First-principles data

When O6RuSr2Ti (space group P4/mmm, #123) (pressure: 2 GPa) is calculated with DFT-HSE06, the theoretical band gap is 0.0 eV.
We ran B3LYP on Pb4S3Se (space group Pm, #6) and found that its theoretical band gap is 1.4 eV.